{"formula": "Rh3Cu4", "sg": "I4/mmm, tetragonal", "xc": "r2SCAN", "average net Bader charge per Rh atom [e]": -0.13, "average net Bader charge per Cu atom [e]": 0.10}